Computed values

intermetallic Ti2CrPt (space group No. 40) | MACE-MPA-0 (machine-learned potential) (remark: not the ground state; without LO-TO splitting) | highest zone-center phonon frequency 306 cm⁻¹
LiInGeSe4 (space group No. 82) | MS2 | hole mass (harmonic mean over directions) 0.500 m_e
WGaBr6 (tungsten gallium bromide) (space group No. 216), with the lattice vectors of WGaCl6 | DFT-PBEsol | calculated band gap 0.00 eV
BaSrMgGa2As4 (space group No. 8) | HSEsol | calculated band gap 0.28 eV